Task: estimate the r²SCAN result for a neutral Sc-on-Au antisite (Sc_Au) in Sc3Au2CuZn3 in P31m, trigonal (periodic cell with 27 atoms).
Answer: mean radial shift ⟨Δr⟩ of the defect's first neighbours (negative if inward) 0.099 Å and largest atomic shift in the host crystal 0.216 Å

Task: estimate the GGA-PBEsol result for a neutral O-site vacancy (V_O) (next to 1 Sc and 1 Ti) in Ba3ScTi2O9 in P-3m1, trigonal (periodic cell with 30 atoms).
Answer: mean radial shift ⟨Δr⟩ of the defect's first neighbours (negative if inward) 0.243 Å and largest atomic shift in the host crystal 0.271 Å

Q: What does r²SCAN give for a neutral Ga vacancy (site 2 of 3) in InGa3Al3P7 in R3m (42-atom cell)?
A: The mean radial shift ⟨Δr⟩ of the defect's first neighbours (negative if inward) is -0.061 Å and the largest atomic shift in the host crystal is 0.104 Å.

Task: estimate the r²SCAN result for a neutral Sn-site vacancy (V_Sn) in Sr3PtIn3Sn2 in P31m, trigonal (periodic cell with 27 atoms).
Answer: mean radial shift ⟨Δr⟩ of the defect's first neighbours (negative if inward) -0.033 Å and largest atomic shift in the host crystal 0.116 Å

Q: What does HSE give for a neutral As-on-Sb antisite (As_Sb) in ordered Ga0.2Al0.8As0.6Sb0.4 in I-4m2, tetragonal (periodic cell with 30 atoms)?
A: The mean radial shift ⟨Δr⟩ of the defect's first neighbours (negative if inward) is -0.138 Å and the largest atomic shift in the host crystal is 0.139 Å.

Task: estimate the r²SCAN result for a neutral Te-on-Se antisite (Te_Se) in Y8SiTe3Se3 in R-3m, rhombohedral (periodic cell with 30 atoms).
Answer: mean radial shift ⟨Δr⟩ of the defect's first neighbours (negative if inward) 0.130 Å and largest atomic shift in the host crystal 0.160 Å

Q: What does r2SCAN+D3(BJ) give for a neutral S-site vacancy (V_S) (site 4 of 4) in TaMoS4 in P1, triclinic (periodic cell with 36 atoms)?
A: The mean radial shift ⟨Δr⟩ of the defect's first neighbours (negative if inward) is 0.170 Å and the largest atomic shift in the host crystal is 0.397 Å.

Q: What does r²SCAN give for a neutral In-site vacancy (V_In) (site 4 of 4) in In4Ga3As6Sb in R3m, rhombohedral (periodic cell with 42 atoms)?
A: The mean radial shift ⟨Δr⟩ of the defect's first neighbours (negative if inward) is -0.284 Å and the largest atomic shift in the host crystal is 0.315 Å.

Task: estimate the r²SCAN result for a neutral Zn-site vacancy (V_Zn) in K2ZnPo2 in Ibam, orthorhombic (periodic cell with 30 atoms).
Answer: mean radial shift ⟨Δr⟩ of the defect's first neighbours (negative if inward) -0.093 Å and largest atomic shift in the host crystal 0.760 Å

Q: What does r²SCAN give for a neutral Nb-site vacancy (V_Nb) in Nb2RhAl3 in P63/mmc, hexagonal (periodic cell with 36 atoms)?
A: The mean radial shift ⟨Δr⟩ of the defect's first neighbours (negative if inward) is 0.015 Å and the largest atomic shift in the host crystal is 0.069 Å.

Task: estimate the r²SCAN result for a neutral Ge-site vacancy (V_Ge) in Ba4GeP in P4/mmm, tetragonal (periodic cell with 24 atoms).
Answer: mean radial shift ⟨Δr⟩ of the defect's first neighbours (negative if inward) 0.121 Å and largest atomic shift in the host crystal 0.122 Å

Q: What does r²SCAN give for a neutral P vacancy (site 2 of 2) in RhAsP in P1 (36-atom cell)?
A: The mean radial shift ⟨Δr⟩ of the defect's first neighbours (negative if inward) is -0.020 Å and the largest atomic shift in the host crystal is 0.242 Å.